{"compound": "CsF4Pu", "space_group": "Pnma, No. 62", "method": "r2SCAN+U", "cesium 5p occupation number per atom": 5.9, "centre of gravity of the occupied Cs 5p states with respect to the top of the valence band [eV]": -8.61, "plutonium 6d occupation number per atom": 0.9, "centre of gravity of the occupied Pu 6d states with respect to the top of the valence band [eV]": -6.06, "plutonium 5f occupation number per atom": 5.1, "centre of gravity of the occupied Pu 5f states with respect to the top of the valence band [eV]": -0.91}
{"compound": "BaF7V2", "space_group": "P21/c, No. 14", "method": "r2SCAN+U shifted to the HSE06 gap", "principal refractive index at 589 nm (axis inclined 4° to c)": 0.93, "index of refraction along b at a wavelength of 589 nm": 1.24, "refractive index (589 nm, nearly ⊥ bc plane)": 1.41}
{"compound": "CsCoC4O4", "space_group": "I-4", "method": "r2SCAN", "pressure coefficient of the band gap dE_g/dP [meV/GPa]": -71.6, "calculated bandgap volume deformation potential αV [eV]": 0.82, "calculated logarithmic volume derivative of the minimum direct bandgap [eV]": 0.54, "B [GPa]": 11.4}
{"compound": "AuPt3Sc4", "space_group": "R-3m, No. 166", "method": "r2SCAN", "reflectivity for light of wavelength 450 nm [%]": 18, "reflectivity for light of wavelength 550 nm [%]": 45, "reflectivity for light of wavelength 633 nm [%]": 62, "reflectivity for light of wavelength 650 nm [%]": 64}
{"compound": "Au6Ge2Mg", "space_group": "C2/m, No. 12", "method": "r2SCAN", "average QTAIM charge of Mg [e]": 1.64, "average QTAIM charge of Au [e]": -0.43, "average QTAIM charge of Ge [e]": 0.49}
{"compound": "Cl9Mo2Rb3", "space_group": "P63/mmc, No. 194", "method": "r2SCAN+U+rVV10", "energy offset ΔE to the next same-spin valence band [eV]": 0.00}
{"compound": "AgCl8Na4V", "space_group": "Cmmm, No. 65", "method": "r2SCAN+U+rVV10", "Vzz at the V nucleus [×10²¹ V/m²]": -8.47, "EFG asymmetry (V)": 0.04, "V quadrupolar coupling constant CQ (absolute value) [MHz]": 10.7, "highest zero-field quadrupole resonance frequency of the V nuclei [MHz]": 2.28}
{"compound": "AlBa2Pt2", "space_group": "R-3m, No. 166", "method": "r2SCAN+rVV10", "total magnetic moment per atom [μB per atom]": 0.14}
{"compound": "Cu3SiSr", "space_group": "Imma, No. 74", "method": "r2SCAN", "V/N [Å^3/atom]": 18.0}
{"compound": "MgIn3Ga2", "space_group": "C2/m", "method": "r2SCAN", "Vzz at the Mg nucleus [×10²¹ V/m²]": -0.54, "EFG asymmetry (Mg)": 0.96, "Mg quadrupolar coupling constant CQ (absolute value) [MHz]": 2.62, "highest zero-field quadrupole resonance frequency of the Mg nuclei [MHz]": 0.697}
{"compound": "Cl5GaNa4", "space_group": "C2/m, No. 12", "method": "r2SCAN", "Na–Cl nearest-neighbor distance [Å]": 2.79, "Ga–Cl nearest-neighbor distance [Å]": 2.95}
{"compound": "Ca2HfP4Sc", "space_group": "P2/m, No. 10", "method": "r2SCAN", "mean imaginary part of the interband dielectric function from 800 to 2500 nm": 12}
{"compound": "K2LiO4V", "space_group": "Cmc21, No. 36", "method": "r2SCAN", "hull distance [meV per atom]": 10, "E_coh [eV/atom]": 4.85, "volumetric mass density [g/cm³]": 2.69}
{"compound": "BaCu6Ge2", "space_group": "P4/mmm, No. 123", "method": "r2SCAN", "average Bader volume of Ba [Å^3]": 27.0, "average Bader volume of Cu [Å^3]": 13.3, "average Bader volume of Ge [Å^3]": 23.4}
{"compound": "GaMgPt4Sc2", "space_group": "P4/mmm, No. 123", "method": "r2SCAN", "ε2 at 3 eV excluding the intraband (Drude) term": 8.6, "ε2 at 5 eV excluding the intraband (Drude) term": 9.7}
{"compound": "Al2Ru2Sc", "space_group": "P4/mbm, No. 127", "method": "r2SCAN", "unscreened plasma frequency [eV]": 3.59, "RMS Fermi velocity [×10⁵ m/s]": 4.34, "ρλ [×10⁻¹⁶ Ω m²]": 17.9, "min. plasma freq. [eV]": 3.10, "highest plasma frequency ωp in any direction [eV]": 3.82, "figure of merit ρλ along the optimal transport axis [×10⁻¹⁶ Ω m²]": 16.1}